First-principles data

| crystal | system | theory | remark | result |
|---|---|---|---|---|
| a-SiCN:H (39 at.% H, Si36N22C28H54) | reaction Si-N + HBr → Si-Br + H-N of one molecule with one Si-N bond, at one 1.76 Å bond picked as typical, with the attacked Si bonded to 1 H, 1 N and 2 C, and the leaving N to 3 Si at angles of 106° and 117° to the bond | PBE0-D3(BJ) on r2SCAN+rVV10 geometries | the glass is a bond-switching model; the highest of 2 saddles | calculated gamma-point energy gap of the simulation cell at the TS geometry 5.50 eV |
| a-Y2Si2O7 | reaction Si-O + H2O → Si-OH + H-O of one molecule with one Si-O bond, at one 1.62 Å bond picked as typical, with the attacked Si bonded to 4 O, and the leaving O to 1 Si and 2 Y at angles of 96° and 122° to the bond | PBE0-D3(BJ) on r2SCAN+rVV10 geometries | a learned potential made the glass; the molecule splits at another bond first; the attacked bond doesn't fully break | calculated HOMO–LUMO gap of the product cell at Γ 6.86 eV |
| hydrogenated amorphous silicon, with 10% H (modelled as H12Si108) | reaction Si-H + H2O → Si-OH + H2 of one molecule with one Si-H bond, at one 1.5 Å bond picked for a low transition state, with the attacked Si bonded to H at 1.50, Si at 2.32, Si at 2.37 and Si at 2.38 Å, and the leaving H to 1 Si | PBE0-D3(BJ) on r2SCAN+rVV10 geometries | a learned potential made the glass | calculated electronic gap of the cell at k = 0 before the gas molecule enters 2.23 eV; calculated Γ-point band gap of the supercell in the pre-reaction complex 2.12 eV; calculated gamma-point energy gap of the simulation cell at the TS geometry 1.46 eV; calculated HOMO–LUMO gap of the product cell at Γ 2.24 eV |
| Si44N62H26 supercell representing amorphous SiN:H with 20 at% H | reaction Si-N + HF → Si-F + H-N of one molecule with one Si-N bond, at one 1.86 Å bond picked for a low product, with the attacked Si bonded to 4 N, and the leaving N to 3 Si at angles of 120° and 128° to the bond | r2SCAN+rVV10 | the glass is a bond-switching model | calculated electronic gap of the cell at k = 0 before the gas molecule enters 3.98 eV; calculated Γ-point band gap of the supercell in the pre-reaction complex 4.04 eV; calculated gamma-point energy gap of the simulation cell at the TS geometry 3.93 eV; calculated HOMO–LUMO gap of the product cell at Γ 4.12 eV |
| Si52N56H16 supercell representing Si-rich amorphous SiN:H with 13 at% H | reaction Si-N + NH3 → Si-NH2 + H-N of one molecule with one Si-N bond, at one 1.75 Å bond picked as typical, with the attacked Si bonded to 4 N, and the leaving N to 3 Si at angles of 118° and 127° to the bond | PBE0-D3(BJ) on r2SCAN+rVV10 geometries | the glass is a bond-switching model; the attacked bond doesn't fully break | calculated HOMO–LUMO gap of the product cell at Γ 4.05 eV |
| amorphous Hf2Si2O5N2 | reaction Si-N + HF → Si-F + H-N of one molecule with one Si-N bond, at one 1.7 Å bond picked as typical, with the attacked Si bonded to 2 O and 2 N, and the leaving N to 3 Si at angles of 122° and 123° to the bond | PBE0-D3(BJ) on r2SCAN+rVV10 geometries | a learned potential made the glass; the attacked bond doesn't fully break; a higher saddle may lie on the way | calculated gamma-point energy gap of the simulation cell at the TS geometry 4.94 eV |
| a-GeO2 | reaction Ge-O + H2O → Ge-OH + H-O of one molecule with one Ge-O bond, at one 1.75 Å bond picked as typical, with the attacked Ge bonded to 4 O, and the leaving O to 2 Ge at an angle of 122° to the bond | r2SCAN+rVV10 | a learned potential made the glass | calculated electronic gap of the cell at k = 0 before the gas molecule enters 3.62 eV; calculated Γ-point band gap of the supercell in the pre-reaction complex 3.62 eV |
| hydrogenated amorphous silicon carbide (a-SiC:H, 42 at.% H, Si40C44H60 cell) | reaction Si-CH3 + H2O → Si-OH + CH4 of one molecule with one Si-CH3 bond, at one 1.88 Å bond picked as typical, with the attacked Si bonded to 1 H and 3 C, and the leaving C to 3 H and 1 Si at angles of 109°, 111° and 115° to the bond | PBE0-D3(BJ) on r2SCAN+rVV10 geometries | the glass is a bond-switching model | calculated electronic gap of the cell at k = 0 before the gas molecule enters 4.47 eV; calculated Γ-point band gap of the supercell in the pre-reaction complex 4.45 eV; calculated gamma-point energy gap of the simulation cell at the TS geometry 4.40 eV; calculated HOMO–LUMO gap of the product cell at Γ 4.44 eV |
| borophosphosilicate glass with three B and two P to 14 Si (modelled as Si28B6P4O75) | reaction Si-O + H2 → Si-H + H-O of one molecule with one Si-O bond, at one 1.62 Å bond picked as typical, with the attacked Si bonded to 4 O, and the leaving O to 2 Si at an angle of 143° to the bond | PBE0-D3(BJ) on r2SCAN+rVV10 geometries | the glass is a bond-switching model; a higher saddle may lie on the way | calculated gamma-point energy gap of the simulation cell at the TS geometry 7.35 eV |
| organosilicate glass (SiCOH) with CH3/Si = 2/3 (Si27C18O45H54 model) | reaction Si-CH3 + HCl → Si-Cl + CH4 of one molecule with one Si-CH3 bond, at one 1.85 Å bond picked for a low product, with the attacked Si bonded to 3 O and 1 C, and the leaving C to 3 H and 1 Si at angles of 111°, 111° and 111° to the bond | PBE0-D3(BJ) on r2SCAN+rVV10 geometries | the glass is a bond-switching model | calculated electronic gap of the cell at k = 0 before the gas molecule enters 7.97 eV; calculated Γ-point band gap of the supercell in the pre-reaction complex 8.02 eV; calculated gamma-point energy gap of the simulation cell at the TS geometry 5.65 eV; calculated HOMO–LUMO gap of the product cell at Γ 8.02 eV |
| amorphous Si4O5N2 | reaction Si-O + H2O → Si-OH + H-O of one molecule with one Si-O bond, at one 1.62 Å bond picked as typical, with the attacked Si bonded to 4 O, and the leaving O to 2 Si at an angle of 128° to the bond | PBE0-D3(BJ) on r2SCAN+rVV10 geometries | a learned potential made the glass | calculated electronic gap of the cell at k = 0 before the gas molecule enters 6.07 eV; calculated Γ-point band gap of the supercell in the pre-reaction complex 6.18 eV; calculated HOMO–LUMO gap of the product cell at Γ 6.29 eV |
| Si32P4O74 model of phosphosilicate glass with one phosphorus atom per eight silicon atoms | reaction P-O + HCl → P-Cl + H-O of one molecule with one P-O bond, at one 1.56 Å bond picked as typical, with the attacked P bonded to 4 O, and the leaving O to 1 P and 1 Si at an angle of 144° to the bond | PBE0-D3(BJ) on r2SCAN+rVV10 geometries | the glass is a bond-switching model | calculated electronic gap of the cell at k = 0 before the gas molecule enters 7.93 eV; calculated Γ-point band gap of the supercell in the pre-reaction complex 7.38 eV; calculated HOMO–LUMO gap of the product cell at Γ 7.87 eV |
| amorphous AlN | reaction Al-N + HF → Al-F + H-N of one molecule with one Al-N bond, at one 1.86 Å bond picked as typical, with the attacked Al bonded to 4 N, and the leaving N to 4 Al at angles of 84°, 112° and 136° to the bond | r2SCAN+rVV10 | a learned potential made the glass | calculated electronic gap of the cell at k = 0 before the gas molecule enters 2.92 eV |
| amorphous SiO_x (x = 1.75) in a supercell of composition Si40O70 | reaction Si-Si + HF → Si-F + H-Si of one molecule with one Si-Si bond, at one 2.37 Å bond picked for a low transition state, with the attacked Si bonded to 3 O and 1 Si, and the leaving Si to 3 O and 1 Si at angles of 107°, 110° and 112° to the bond | PBE0-D3(BJ) on r2SCAN+rVV10 geometries | the glass is a bond-switching model | calculated electronic gap of the cell at k = 0 before the gas molecule enters 6.54 eV; calculated Γ-point band gap of the supercell in the pre-reaction complex 6.56 eV; calculated HOMO–LUMO gap of the product cell at Γ 6.59 eV |
| amorphous Y2O3 | reaction Y-O + H2O → Y-OH + H-O of one molecule with one Y-O bond, at one 3.91 Å bond picked for a low transition state, with the attacked Y bonded to 5 O, and the leaving O to 3 Y at angles of 81°, 89° and 136° to the bond | PBE0-D3(BJ) on r2SCAN+rVV10 geometries | a learned potential made the glass | calculated electronic gap of the cell at k = 0 before the gas molecule enters 5.98 eV |
| trigonally bonded (sp²) a-BN | reaction B-N + HF → B-F + H-N of one molecule with one B-N bond, at one 1.51 Å bond picked for a low product, with the attacked B bonded to 3 N, and the leaving N to 3 B at angles of 105° and 135° to the bond | PBE0-D3(BJ) on r2SCAN+rVV10 geometries | the glass is a bond-switching model | calculated electronic gap of the cell at k = 0 before the gas molecule enters 4.25 eV |
| a-HfO2 | reaction Hf-O + CH3OH → Hf-OCH3 + H-O of one molecule with one Hf-O bond, at one 1.92 Å bond picked for a low transition state, with the attacked Hf bonded to 7 O, and the leaving O to 2 Hf at an angle of 113° to the bond | PBE0-D3(BJ) on r2SCAN+rVV10 geometries | a learned potential made the glass | calculated electronic gap of the cell at k = 0 before the gas molecule enters 6.44 eV |
| a-In2O3 | reaction In-O + H2O → In-OH + H-O of one molecule with one In-O bond, at one 2.23 Å bond picked as typical, with the attacked In bonded to 6 O, and the leaving O to 4 In at angles of 101°, 103° and 114° to the bond | PBE0-D3(BJ) on r2SCAN+rVV10 geometries | a learned potential made the glass | calculated electronic gap of the cell at k = 0 before the gas molecule enters 2.91 eV; calculated Γ-point band gap of the supercell in the pre-reaction complex 2.98 eV; calculated gamma-point energy gap of the simulation cell at the TS geometry 2.86 eV; calculated HOMO–LUMO gap of the product cell at Γ 2.83 eV |
| a-La2O3 | reaction La-O + HF → La-F + H-O of one molecule with one La-O bond, at one 2.39 Å bond picked as typical, with the attacked La bonded to 6 O, and the leaving O to 4 La at angles of 91°, 99° and 159° to the bond | PBE0-D3(BJ) on r2SCAN+rVV10 geometries | a learned potential made the glass | calculated electronic gap of the cell at k = 0 before the gas molecule enters 5.65 eV |
| a-Ta2O5 | reaction Ta-O + HF → Ta-F + H-O of one molecule with one Ta-O bond, at one 1.84 Å bond picked as typical, with the attacked Ta bonded to 6 O, and the leaving O to 2 Ta at an angle of 145° to the bond | PBE0-D3(BJ) on r2SCAN+rVV10 geometries | a learned potential made the glass | calculated electronic gap of the cell at k = 0 before the gas molecule enters 5.52 eV; calculated Γ-point band gap of the supercell in the pre-reaction complex 5.52 eV |
| amorphous SiBCN with 8 at.% H (Si28B24N54C8H10 model) | reaction B-C + HF → B-F + H-C of one molecule with one B-C bond, at one 1.57 Å bond picked as typical, with the attacked B bonded to 2 N and 1 C, and the leaving C to 2 B and 2 Si at angles of 108°, 113° and 114° to the bond | r2SCAN+rVV10 | the glass is a bond-switching model; this glass's gap and easiest reactions may be those of defects; the molecule splits at another bond first | calculated HOMO–LUMO gap of the product cell at Γ 2.75 eV |
| a-La2Si2O7 | reaction La-O + H2O → La-OH + H-O of one molecule with one La-O bond, at one 2.43 Å bond picked as typical, with the attacked La bonded to 8 O, and the leaving O to 1 Si and 2 La at angles of 108° and 157° to the bond | PBE0-D3(BJ) on r2SCAN+rVV10 geometries | a learned potential made the glass | calculated electronic gap of the cell at k = 0 before the gas molecule enters 6.59 eV; calculated Γ-point band gap of the supercell in the pre-reaction complex 6.47 eV; calculated gamma-point energy gap of the simulation cell at the TS geometry 6.79 eV; calculated HOMO–LUMO gap of the product cell at Γ 6.85 eV |
| amorphous MgSiO3 | reaction Si-O + H2O → Si-OH + H-O of one molecule with one Si-O bond, at one 1.55 Å bond picked for a low transition state, with the attacked Si bonded to 4 O, and the leaving O to 1 Si and 1 Mg at an angle of 151° to the bond | PBE0-D3(BJ) on r2SCAN+rVV10 geometries | a learned potential made the glass | calculated electronic gap of the cell at k = 0 before the gas molecule enters 6.18 eV; calculated Γ-point band gap of the supercell in the pre-reaction complex 6.15 eV |
| a-ZrO2 | reaction Zr-O + NH3 → Zr-NH2 + H-O of one molecule with one Zr-O bond, at one 2.02 Å bond picked for a low transition state, with the attacked Zr bonded to 6 O, and the leaving O to 3 Zr at angles of 130° and 132° to the bond | PBE0-D3(BJ) on r2SCAN+rVV10 geometries | a learned potential made the glass | calculated electronic gap of the cell at k = 0 before the gas molecule enters 6.01 eV; calculated Γ-point band gap of the supercell in the pre-reaction complex 5.86 eV |